DFT results

* CrFeO3 (R-3, #148): r2SCAN+U shear modulus 103 GPa, E-modulus 267 GPa, transverse contraction ratio 0.30, calculated density 5.21 g/cm^3, bulk modulus B 221 GPa, A_U 0.06; vs expt.: CrFeO3 (R-3c): density = 5 g/cm³